Computed values

Compound, Space group, System, Theory, E_form [eV atom⁻¹]
HfCr2, P63/mmc, -, r²SCAN, 0.11
ScNbGaC, P63mc, -, r²SCAN, -0.68
Li5BiS4, Immm, -, r2SCAN+D4, -1.20
Cu6TaNbTe8, P-4m2, -, r2SCAN+rVV10, -0.31
CoZnGa, P4/nmm, -, r²SCAN, -0.03
AuCl2, P-1, -, r2SCAN+rVV10, -0.42
Ca5ZnO6, C2/m, -, r2SCANh, -2.90
KBi5S8, Cm, -, r2SCAN+rVV10, -0.54
Sc6GeS3, P21/m, -, r²SCAN, -1.46
Y2Pd3Sn5, Cmc21, -, r²SCAN, -0.69
Lu2BeC2, I4/mmm, -, r²SCAN, -0.45
ThRe2SiC, Pnma, no spin, r²SCAN, -0.54
Hf2TiO6, C2/c, -, r²SCAN, -3.60
ScSbTe, Pnma, -, HSEsol, -1.02
Ba2In7Ge, P-4m2, -, r²SCAN, -0.47
YPdSn, Pnma, -, r²SCAN, -0.99